Calculations on orthorhombic Y$_5$HfRh$_6$ (Immm) with r2SCAN yield a plasma frequency of 4.47 eV, a rms Fermi velocity of 5.13 ×10⁵ m/s, a resistivity times mean free path of 14.1 ×10⁻¹⁶ Ω m², a lowest plasma frequency of 4.37 eV, a highest plasma frequency of 4.53 eV and a resistivity times mean free path along best axis of 14.0 ×10⁻¹⁶ Ω m². Calculations on Pd2PtAgAu4 (P4/mmm) with r2SCAN yield a plasma frequency of 6.18 eV, a rms Fermi velocity of 8.10 ×10⁵ m/s, a resistivity times mean free path of 11.0 ×10⁻¹⁶ Ω m², a lowest plasma frequency of 5.89 eV, a highest plasma frequency of 6.31 eV and a resistivity times mean free path along best axis of 10.5 ×10⁻¹⁶ Ω m². With r2SCAN+rVV10, we obtain for orthorhombic Ba$_2$ZnSbS$_5$ (Cmc2$_1$) a plasma frequency of 1.50 eV, a rms Fermi velocity of 2.60 ×10⁵ m/s, a resistivity times mean free path of 63.1 ×10⁻¹⁶ Ω m², a lowest plasma frequency of 1.20 eV, a highest plasma frequency of 1.88 eV and a resistivity times mean free path along best axis of 50.2 ×10⁻¹⁶ Ω m². Calculations on cubic AuAl$_7$ (Fm$\bar{3}$m) with r2SCAN yield a plasma frequency of 7.01 eV, a rms Fermi velocity of 9.78 ×10⁵ m/s and a resistivity times mean free path of 10.5 ×10⁻¹⁶ Ω m². With r2SCAN, we obtain for Ba9In3N2 (P-3m1) a plasma frequency of 2.03 eV, a rms Fermi velocity of 2.83 ×10⁵ m/s, a resistivity times mean free path of 38.6 ×10⁻¹⁶ Ω m² and a spin polarisation of current of -40 %. With r2SCAN, we obtain for orthorhombic Ca$_2$Pd$_4$Ga$_5$ (Fmmm) a plasma frequency of 4.30 eV, a rms Fermi velocity of 5.75 ×10⁵ m/s, a resistivity times mean free path of 16.5 ×10⁻¹⁶ Ω m², a lowest plasma frequency of 3.79 eV, a highest plasma frequency of 4.58 eV and a resistivity times mean free path along best axis of 15.0 ×10⁻¹⁶ Ω m². With r2SCAN, we obtain for tetragonal Ti$_2$Ni$_2$RhPtAl$_2$ (P$\bar{4}$m2) a plasma frequency of 2.47 eV, a rms Fermi velocity of 3.13 ×10⁵ m/s, a resistivity times mean free path of 27.7 ×10⁻¹⁶ Ω m², a lowest plasma frequency of 0.82 eV, a highest plasma frequency of 4.12 eV and a resistivity times mean free path along best axis of 10.7 ×10⁻¹⁶ Ω m². Calculations on tetragonal Ca$_2$IrAu$_3$Ga$_4$ (P$\bar{4}$m2) with r2SCAN yield a plasma frequency of 4.63 eV, a rms Fermi velocity of 6.79 ×10⁵ m/s, a resistivity times mean free path of 16.4 ×10⁻¹⁶ Ω m², a lowest plasma frequency of 3.03 eV, a highest plasma frequency of 5.25 eV and a resistivity times mean free path along best axis of 12.9 ×10⁻¹⁶ Ω m². With r2SCAN, we obtain for tetragonal ordered Ta$_{0.2}$Nb$_{0.8}$Mn (P4/mmm) a plasma frequency of 4.75 eV, a rms Fermi velocity of 6.61 ×10⁵ m/s, a resistivity times mean free path of 14.8 ×10⁻¹⁶ Ω m², a lowest plasma frequency of 4.51 eV, a highest plasma frequency of 4.86 eV and a resistivity times mean free path along best axis of 14.2 ×10⁻¹⁶ Ω m². With r2SCAN+rVV10, we obtain for monoclinic LaSc$_5$Sb$_6$ (C2/m) a plasma frequency of 2.41 eV, a rms Fermi velocity of 6.50 ×10⁵ m/s, a resistivity times mean free path of 56.0 ×10⁻¹⁶ Ω m², a lowest plasma frequency of 2.35 eV, a highest plasma frequency of 2.46 eV and a resistivity times mean free path along best axis of 53.7 ×10⁻¹⁶ Ω m². With r2SCAN, we obtain for hexagonal Ba$_3$ZrRu$_2$O$_9$ (P6$_3$/mmc) a plasma frequency of 0.95 eV, a rms Fermi velocity of 1.33 ×10⁵ m/s, a resistivity times mean free path of 77.5 ×10⁻¹⁶ Ω m², a lowest plasma frequency of 0.61 eV, a highest plasma frequency of 1.41 eV and a resistivity times mean free path along best axis of 38.5 ×10⁻¹⁶ Ω m². Calculations on cubic Co$_2$FeAl (Fm$\bar{3}$m) with r2SCAN yield a plasma frequency of 5.71 eV, a rms Fermi velocity of 7.96 ×10⁵ m/s, a resistivity times mean free path of 12.9 ×10⁻¹⁶ Ω m² and a spin polarisation of current of 99 %. With r2SCAN, we obtain for tetragonal Ti$_2$Ni$_2$Ag (P4/mbm) a plasma frequency of 3.24 eV, a rms Fermi velocity of 2.55 ×10⁵ m/s, a resistivity times mean free path of 13.9 ×10⁻¹⁶ Ω m², a lowest plasma frequency of 2.92 eV, a highest plasma frequency of 3.80 eV and a resistivity times mean free path along best axis of 12.1 ×10⁻¹⁶ Ω m². With r2SCAN, we obtain for tetragonal Ti$_5$WZn$_4$ (P4/mmm) a plasma frequency of 2.63 eV, a rms Fermi velocity of 2.87 ×10⁵ m/s, a resistivity times mean free path of 21.9 ×10⁻¹⁶ Ω m², a lowest plasma frequency of 1.68 eV, a highest plasma frequency of 2.99 eV and a resistivity times mean free path along best axis of 17.1 ×10⁻¹⁶ Ω m². With r2SCAN, we obtain for SrCuAgGe2 (I-4m2) a plasma frequency of 5.60 eV, a rms Fermi velocity of 8.99 ×10⁵ m/s, a resistivity times mean free path of 14.2 ×10⁻¹⁶ Ω m², a lowest plasma frequency of 5.08 eV, a highest plasma frequency of 6.52 eV and a resistivity times mean free path along best axis of 11.0 ×10⁻¹⁶ Ω m². With r2SCAN, we obtain for orthorhombic Sr$_2$NiAgAs$_4$ (Amm2) a plasma frequency of 4.46 eV, a rms Fermi velocity of 5.94 ×10⁵ m/s, a resistivity times mean free path of 16.0 ×10⁻¹⁶ Ω m², a lowest plasma frequency of 2.11 eV, a highest plasma frequency of 6.09 eV and a resistivity times mean free path along best axis of 9.68 ×10⁻¹⁶ Ω m².